Simulation summary

| formula | system | theory | remark | adsorption energy before reaction (negative if bound) [eV] | reaction energy (from the separated reactants to the separated products) [eV] | reaction energy (from the separated reactants to the adsorbed products, before desorption) [eV] | desorption energy of the gaseous product [eV] |
|---|---|---|---|---|---|---|---|
| Si(001)-(2×1)-H surface with the in-plane lattice strained +1.5% from its unstrained value | reaction PH3(g) + H* → PH2* + H2(g) (exchange with a surface group; the two bonds swap partners) at a surface Si atom, 2.44 nm² cell | ωB97M-V//r2SCAN+rVV10 with a CCSD(T) cluster correction | not checked against measurements | -0.30 | -0.23 | -0.28 | 0.04 |